GGA-PBEsol predicts that YScGeSiO₇ in P1 (remark: doubtful: it includes the strain energy of another functional's geometry) has a mixing energy relative to Y₂GeSiO₇ and Sc₂GeSiO₇ in the Cm structure of -3.484 meV per atom.